Calculated properties

With CCSD(T)//ωB97X-D3(BJ), we obtain for the vapor-phase ligand metathesis of SiH(CH3)3 with SiH4 giving SiH2(CH3)2 and SiH3CH3 (remark: not checked against measurements) a H(products) − H(reactants) at 298 K of 4.8 kJ/mol. With HSE06 on r2SCAN+rVV10 geometries, we obtain for an SnS-type monolayer of SnTe (at +2% strain along the zigzag axis with the other axis held, relaxed from a polar start) (remark: not checked against measurements) a 2D in-plane polarization P_in of 222 pC/m and a mean effective charge of a metal cation over its polar off-centre shift of 5.9 e.